Calculated properties

formula  system  functional  remark  Ir 4f7/2 binding energy (referenced to the Fermi level, calibrated to one measured line) [eV]  E_B(Ir 4f7/2) − E_B(substrate Ir 4f7/2) [eV]
p(2×2)-O/Ir(111) (0.25 ML, fcc hollow)  surface Ir atom (bonded to 9 Ir, and to C of the adsorbate; 1.1 Å below the adsorbate-free surface's top heavy atom) beside reacted COS (split into CO (on Ir) and S (on Ir)), adsorption density 0.98 nm⁻²  PBEsol ΔSCF on r²SCAN+rVV10 geometries  its lab check passed, but had no case like this; other products may be lower  60.88  0.07